DFT results

| crystal | symmetry | theory | density [g/cm³] | energy above competing phases [meV/atom] | cohesive energy [eV/atom] | states at Fermi level [per eV per atom] |
|---|---|---|---|---|---|---|
| V3BC | Cmcm | r2SCAN | 5.77 | 125 | 6.15 | 0.50 |